DFT results

SrTa2O3(PO4)2 (R-3m, rhombohedral)
functional: r²SCAN
formation energy from the elements: -2.92 eV per atom

Sr3Zn4Ge4 (Immm, orthorhombic)
functional: r²SCAN
formation energy from the elements: -0.47 eV per atom

Zr6Ru5Pt (Immm, orthorhombic)
functional: r²SCAN
DOS at the Fermi level (SOC included): 0.61 per eV per atom
atomization energy per atom with SOC: 6.49 eV per atom

CuZn2(AsO4)2 (P-1)
functional: r2SCAN shifted to the HSE06 gap
refractive index (589 nm, 22° from c): 1.76
index of refraction at 21° to the b-axis for a wavelength of 589 nm: 1.84
index of refraction at 47° to the a-axis for a wavelength of 589 nm: 1.87

Pd3Zn2Si (Cmmm, orthorhombic)
functional: r²SCAN
optical reflectivity R at 450 nm: 33 %
optical reflectivity R at 550 nm: 54 %
optical reflectivity R at 633 nm: 74 %
optical reflectivity R at 650 nm: 77 %

Fe5O7F3 (Pmn2_1, orthorhombic)
functional: r2SCAN+U
net magnetic moment μ: 0.00 μB per atom

Na6ICl5 (C2/m, monoclinic)
functional: r2SCAN+SOC
valence-band spin splitting: 0.00 meV
VB spin-splitting coefficient α: 0.00 eV Å
energy separation of the spin-split conduction bands: 0.00 meV
spin-splitting coefficient α_CB: 0.00 eV Å

CsCe2AgSe4 (Cmcm, orthorhombic)
functional: r2SCAN+rVV10
occupation n_5p per Cs atom: 6.0
Cs 5p-band center vs. VBM (occupied states): -8.63 eV
occupation n_4d per Ag atom: 9.8
Ag 4d-band center vs. VBM (occupied states): -4.42 eV
occupation n_5d per Ce atom: 1.7
occupation n_4f per Ce atom: 1.2